PBEsol ΔSCF on r2SCAN+rVV10 geometries run on clean monoclinic HfO2(001) surface, surface Hf atom (bonded to 6 O and H; 1.0 Å below the adsorbate-free surface's top heavy atom) beside reacted SiH3(NiPr2) (split into C6H16NSi (on Hf and O) and H (on Hf)), coverage = 0.95/nm2 (remark: its lab check passed, but had no case like this; the surface is metastable, as it has a lower form; other products may be lower; less sure for a transition metal in a compound) finished: Hf 4f7/2 relative binding energy (substrate line set to zero) = -0.23 eV